Calculated properties

DFT-r2SCAN predicts that Rb2CrMoN4 in R3 has a mean atomic volume of 18 Å3/atom.

DFT-r2SCAN gives cubic Rb₂KHoF₆ a mean atomic volume of 20 Å3/atom.

DFT-r2SCAN gives tetragonal PuCuIn₅ in P4/mmm a mean atomic volume of 23 Å3/atom.

DFT-r2SCAN gives trigonal Ag₅Ge₂O₆ in P-31m a mean atomic volume of 12 Å3/atom.